According to DFT (r2SCAN), strontium hexagallate (SrGa12O19) [P63mc, #186] has an electronic permittivity by r2SCAN of 3.87.
At the r2SCAN+rVV10 level, beta-Na2S2 [P63/mmc] shows a density of 2.12 g/cm³, an energy above competing phases of -14 meV/atom and a cohesive energy of 3.12 eV/atom. In experiments on it, the density is 2.05 g/cm³ (β, Li2O2 type).
At the DFT (r2SCAN) level, Zn3K2O4 [C2/c, #15] shows a volume of 14 Å³/atom.
According to DFT (r2SCAN), TlZnLi5 [R3m, #160] has a shear modulus of 14 GPa and a Young's modulus of 35 GPa.